{"formula": "PdErP", "sg": "Pnma", "case": "CB electrons", "xc": "r²SCAN with spin–orbit coupling", "remark": "The undoped crystal's own electrons and holes change the coefficient by 10 μV/K or more up to 10²⁰ per cm³ at 300 K, up to 10²⁰ at 600 K and up to 10²⁰ at 900 K, and the second set's often at heavier doping and lower temperature too. Those values hang on the overlap, and on giving electrons and holes the same relaxation time. r2SCAN can close a real gap. In the DFT code and without spin-orbit coupling, HSE06 gives these bands no gap", "S at carrier concentration 1e+18 cm⁻³ and T = 600 K [μV/K]": -28, "S at carrier concentration 1e+19 cm⁻³ and T = 600 K [μV/K]": -40, "S at carrier concentration 1e+20 cm⁻³ and T = 600 K [μV/K]": -118, "S at carrier concentration 1e+21 cm⁻³ and T = 600 K [μV/K]": -80}
{"formula": "Cd₄NaP₃", "sg": "R3̄m", "xc": "r2SCAN", "ε_inf": 11.5, "ionic dielectric constant ε_ion": 26.1, "optical index n": 3.40, "birefringence": 0.568, "normal-incidence reflectance below the band gap": 0.297, "optical polarizability [Å³ per formula unit]": 33.9}